Computed values

W (Im-3m), ordered alloy with P on 1 of 16 W sites, neutral W15P cell of symmetry Pm-3m / r²SCAN (remark: good to about 1 Å³) / ΔV per P atom vs. the undoped host: -4.3 Å3